Relaxed structures from a DFT study of Sr on La's site next to interstitial H in La2O3 (P-3m1)

They can include metastable forms, forms that only their symmetry keeps from distorting, and reference structures, such as a clean host or a free molecule. Many lattices were held, and may come from another functional. Learned potentials proposed many of the starting structures, and made any amorphous part.

A supercell with the defect (1 H, 47 La, 72 O and 1 Sr atoms), relaxed in r2SCAN:
121
Lattice="0 13.6321 0 11.8057 -6.816 0 0 -6.816 -12.254" pbc="T T T"
O 1.942 -3.411 -12.251
O 5.896 -10.203 -12.243
O 3.933 -6.845 -12.215
O 7.86 -6.825 -12.233
O 11.801 -6.796 -12.217
O 5.889 -3.481 -12.208
O 3.891 0.029 -12.221
La 3.932 -4.538 -10.758
La 5.88 -1.136 -10.775
La 9.851 -1.142 -10.763
La 0.002 2.267 -10.764
La 7.873 2.261 -10.776
La 5.89 -7.964 -10.729
La 9.829 -7.942 -10.729
La 0.008 -4.53 -10.738
La 7.846 -4.545 -10.745
La 1.952 -1.112 -10.743
La 3.943 2.259 -10.748
La 1.994 5.689 -10.743
O 7.867 -9.105 -10.081
O 11.788 -9.074 -10.064
O 1.971 -5.678 -10.079
O 5.884 -5.691 -10.057
O 9.835 -5.665 -10.081
O 3.922 -2.262 -10.103
O 7.867 -2.265 -10.119
O 1.958 1.15 -10.068
O 5.914 1.127 -10.103
O 9.85 1.128 -10.11
O 0.014 4.546 -10.117
O 3.94 4.537 -10.05
O 11.801 -11.352 -8.299
O 5.914 -7.949 -8.26
O 9.797 -7.928 -8.272
O 7.854 -4.553 -8.287
O 3.936 -4.519 -8.301
O 11.796 -4.529 -8.313
O 1.96 -1.125 -8.294
O 5.893 -1.137 -8.331
O 9.845 -1.142 -8.324
O 3.934 2.259 -8.295
O 7.884 2.251 -8.332
O 1.961 5.676 -8.307
La 5.851 -5.666 -7.659
La 9.869 -5.646 -7.665
La 7.858 -2.255 -7.662
La 9.845 1.129 -7.653
La 7.86 4.475 -7.653
La 0.009 4.552 -7.653
La 11.79 -9.08 -7.631
La 3.927 -2.248 -7.647
La 1.962 1.149 -7.636
La 5.908 1.139 -7.644
La 3.93 4.538 -7.623
La 1.974 7.952 -7.633
O 7.927 -6.831 -6.178
O 7.882 0 -6.15
O 5.912 3.314 -6.177
O 1.928 3.387 -6.158
O 9.842 3.417 -6.15
O 3.844 6.847 -6.191
O 11.793 -6.806 -6.141
O 1.962 -3.4 -6.128
O 9.815 -3.385 -6.112
O 5.943 -3.341 -6.119
O 3.941 -0.031 -6.108
O 11.791 0.005 -6.12
H 7.385 -6.595 -5.402
La 9.887 -7.984 -4.577
La 4.005 -4.593 -4.645
La 7.934 -4.356 -4.575
La 1.998 -1.168 -4.621
La 5.888 -1.114 -4.616
La 9.861 -1.082 -4.615
La 3.918 2.235 -4.603
La 0.002 2.267 -4.619
La 7.872 2.288 -4.607
Sr 5.785 5.513 -4.573
La 1.951 5.676 -4.61
La 0.037 9.084 -4.617
O 6.074 -5.726 -4.123
O 9.814 -5.682 -3.973
O 3.954 -2.313 -3.965
O 11.79 -2.275 -3.956
O 1.952 1.107 -3.961
O 9.855 1.171 -3.951
O 2.002 7.956 -3.961
O 7.885 -2.172 -3.91
O 5.903 1.146 -3.941
O 3.795 4.45 -3.912
O 7.93 4.535 -3.947
O 0.023 11.349 -3.945
O 7.89 -4.476 -2.167
O 11.802 -4.547 -2.184
O 1.996 -1.16 -2.175
O 5.89 -1.131 -2.161
O 9.853 -1.1 -2.154
O 7.87 2.27 -2.154
O 9.873 5.68 -2.155
O 4.022 9.032 -2.229
O 0.031 9.087 -2.167
O 3.92 2.231 -2.139
O 5.864 5.635 -2.061
O 1.94 5.696 -2.149
La 5.968 7.909 -1.577
La 9.842 -5.675 -1.515
La 3.962 -2.314 -1.518
La 11.791 -2.274 -1.503
La 7.876 -2.214 -1.467
La 1.949 1.105 -1.508
La 5.899 1.136 -1.495
La 9.859 1.164 -1.503
La 3.885 4.513 -1.501
La 7.879 4.544 -1.532
La 2.01 7.955 -1.516
La 0.031 11.353 -1.494
O 7.891 6.862 -0.052
O 9.853 -3.385 0
O 0.028 0.003 -0.024
O 9.861 3.398 -0.013
O 2.027 10.198 -0.033
